DFT results

With GLLB-SC, we obtain for Mo₃WSe₂Te₆ (#25) a CBM effective mass of 0.66 m_0.

Calculations on CsKAgInCl₆ (#216) with PBEsol yield a CBM effective mass of 0.26 m_0.

Calculations on W3S4Se2 (Cm) with GLLB-SC yield a CBM effective mass of 0.54 m_0.

With BLYP+D3, we obtain for CaCdZn₂O₄ (#38) a CBM effective mass of 0.22 m_0.

Calculations on a nanosheet of 1T-tin(IV) selenide (#164) (thickness of 4 layers) with MS2 yield a CBM effective mass of 0.32 m_0.

Calculations on cuprous iodide (CuI) (#156) with LDA yield a CBM effective mass of 0.20 m_0. Experimentally, CuI (F-43m) has an electron mass of 0.3 m_e (from emission band temperature shift, exciton-electron collision emission).

With LDA, we obtain for zinc tin trioxide (ZnSnO₃) (#155) a CBM effective mass of 0.19 m_0.

Calculations on a nanosheet of boron nitride (BN) (#42) (thickness of 3 layers) with rev-vdW-DF2 yield a CBM effective mass of 0.43 m_0.

With PBE+D3(BJ), we obtain for a nanosheet of HfPtS₄ (#10) (thickness of 2 layers) (remark: doubtful: the cells may differ in a second way, such as a distortion that only some of them made, so their differences needn't come from the stated change) a CBM effective mass of 0.46 m_0.

Calculations on ScInN₂ (#123) with revPBE (remark: doubtful) yield a CBM effective mass of 0.35 m_0.

Calculations on MgHgCd₂Te₄ (#82) with LDA yield a CBM effective mass of 0.06 m_0.

With PBEsol, we obtain for TiSnSi₂O₈ (#156) a CBM effective mass of 1.01 m_0.

Calculations on a sheet of γ-InSe (R3m) (2 layers) with LDA yield a CBM effective mass of 0.14 m_0.

With PBE, we obtain for InScO₃ (#161) a CBM effective mass of 0.40 m_0.

Calculations on K₃NaGa₆ (#107) with PBE (remark: doubtful) yield a CBM effective mass of 0.23 m_0.

With PBE, we obtain for YScInN₃ (#44) a CBM effective mass of 0.40 m_0.